PBEsol+DMFT run on TaCrC (P3m1) finished: largest paramagnetic-state d-shell local moment at long times = 0.223 μB, largest unscreened (instantaneous) d-shell local moment = 1.940 μB, mass enhancement m*/m = 1.229
rVV10 run on WF₅ (C2/c), +1.2% (001) biaxial strain finished: density of states within about 0.4 eV of the Fermi energy = 0.589 states/eV per atom, energy difference ΔE with respect to the unstrained lattice = 0.398 meV/atom, average in-plane stress (tensile positive) = 0.384 GPa
PBEsol run on In₂CdS₄ (I4̄2m), +1.5% shear deformation between [001] and [100] (remark: without LO-TO splitting) finished: highest optical phonon frequency at Γ = 322 1/cm; vs observed: unstrained In2CdS4 (spinel, Fd-3m): highest zone-centre phonon 366 cm⁻¹ (single crystal, Raman, A1g mode)
rev-vdW-DF2 run on PdYBa₂O₆ (Fm3̄m) finished: density of states within about 0.2 eV of the Fermi energy = 0.883 states/eV per atom
r2SCAN run on CsY2TlSe4 (P-6m2), +1% uniaxial strain along [0001] finished: calculated minimum direct band gap = 2.713 eV
PBEsol run on Al₃RhZr₃Ge₂ (P6̄2m) finished: softest optical mode frequency at q = 0 (negative if unstable) = 87.59 1/cm, phonon contribution to the basal-plane electrical resistivity at 300 K = 135.8 uOhm cm, phonon-limited electrical resistivity ρc at 300 K = 277.6 uOhm cm, e-ph coupling constant = 1.258, mean free path of electrons at 300 K = 1.941 nm
PBEsol run on CuNa₄RbO₂Se (P4/mmm), at the lattice parameters of KNa₄CuO₂Se (remark: doubtful: two programs disagree under PBEsol) finished: birefringence (ne − no) = 0.038
r2SCAN run on PdCl₄ (I4₁md) finished: D_calc = 3.603 g/cm3, mean distance to the closest neighbouring atom = 2.300 Å, length of lattice vector a = 7.828 Å, c lattice constant = 7.466 Å, mean radius of the first coordination shell around the chlorine site = 2.366 Å
r2SCAN run on CoSrF₆ (R3̄m), under uniaxial strain of +2.25% in the [11̄00] direction, other dimensions fixed finished: calculated bandgap = 0.7 eV
AK13 run on CsRbK4Te2H2 (I4/mmm), -1.5% uniaxial strain along [110] finished: ⟨ε∞⟩ = 3.036, polarization-averaged long-wavelength refractive index = 1.742
PBEsol run on WVTi (P4/nmm) finished: length of lattice vector a = 3.087 Å, c lattice constant = 9.402 Å, D_calc = 10.48 g/cm3, mean distance to the closest neighbouring atom = 2.640 Å
MACE-MPA-0 (machine-learned potential) run on B2 NiMn (Pm-3m), +4.5% uniaxial strain along [111], other dimensions held finished: softest optical mode frequency at q = 0 (negative if unstable) = 183.7 1/cm
PBEsol run on RhCu₃ (P6₃/mmc) finished: density of states within about 0.2 eV of the Fermi energy = 0.845 states/eV per atom
PET-OMAD-S (machine-learned potential) run on Al2GaP3 (R3) finished: formation enthalpy = -0.5 eV/atom
v2-sregTM run on Pb₂CdS₃ (Immm), -1.6% (001) biaxial strain finished: calculated bandgap = 0.6 eV
PBEsol run on CuSbS (Pmn21) finished: volume per atom = 19 A^3/atom